Calculated properties

r2SCAN+rVV10 predicts that TaFe2As3 [Pmn21] has a largest atomic moment of 2.60 μB, a magnetisation of 0.10 T, a size of the spin polarisation at Fermi level of 0.00 % and a lead of parallel spins over the best other order of -113 meV per magnetic atom.
r2SCAN+U predicts that NiV2O5 [C2/c] has a largest atomic moment of 1.67 μB, a magnetisation of 0.00 T and a lead of parallel spins over the best other order of -1 meV per magnetic atom.
hybrid DFT (HSE06) predicts that Be4CN4 [P-43m] has a calculated least direct gap of 3.90 eV.
DFT (PBEsol) predicts that In2HfTi2Mo4S14 [P312] has a volume of 22.8 Å³/atom.
PBEsol+DMFT at 600 K gives RuOs2O6 [Pnnm] a magnetic ions' share of the states at the poorer edge of the gap by DMFT, taken as 0 if there is no gap or a wide band sets it of 0.00 % and a quasiparticle weight by DMFT of 0.94.
DFT (r2SCAN) predicts that Sr3Ta3Ni4 [R-3m] has a formation energy of 0.10 eV/atom.
DFT (r2SCAN) gives Ti4MoNi3 [Cmmm] a bulk modulus of 170 GPa.
r2SCAN+U+rVV10 predicts that CrMoF7 [P1] has a volume of 13.1 Å³/atom.
DFT (r2SCAN) predicts that Cu3VO6 [P21/c] has a density of 5.28 g/cm³, an energy above competing phases of 14 meV/atom and a cohesive energy of 4.68 eV/atom.
BEEF-vdW predicts that Pt3HgCd2 [Cmmm] (compare: mixture) has a formation energy in BEEF-vdW of -0.187 eV per atom, a spread of the formation energy over BEEF-vdW's ensemble of 0.108 eV per atom, a spread of the energy above the mixture of its competing phases of 30 meV per atom and a share of the ensemble in which it lies below the mixture of its competing phases of 12 %.
DFT (r2SCAN) gives Cu2AuGe [P63/mmc] a formation energy of 0.15 eV/atom.
DFT (r2SCAN) predicts that NiZn2Al [P21/m] has a magnetic moment of 0.00 μB/atom.